Simulation summary

1. Ca₂SnGeS₄ (P2/m), same cell size and shape as Ca₂SnGeSe₄: GW (G0W0 from HSE06) calculated direct band gap 2.176 eV
2. MgZn₂S₃ (P3m1), biaxial ε_∥ = +1%, (0001) plane: DFT (PBEsol) calculated direct band gap 2.201 eV
3. CaY₂O₄ (Fd3̄m): DD-r2SCANH+SOC calculated direct band gap 7.266 eV
4. SrN₃Cl (P2₁/m): hybrid DFT (HSE06) calculated direct band gap 5.802 eV